Computed values

Ca$_6$IrTe$_2$ (No. 189)
functional: r2SCAN+rVV10
resistivity times mean free path along worst axis: 129 ×10⁻¹⁶ Ω m²

Ti2MnRh3 (Cmmm)
functional: r2SCAN
resistivity times mean free path along worst axis: 24.2 ×10⁻¹⁶ Ω m²
spin polarisation of current: -37 %

VMoAs$_4$ (No. 8)
functional: r2SCAN
resistivity times mean free path along worst axis: 53.7 ×10⁻¹⁶ Ω m²
spin polarisation of current: 6 %

Ba2Au6SiBi (R-3m)
functional: r2SCAN
resistivity times mean free path along worst axis: 49.8 ×10⁻¹⁶ Ω m²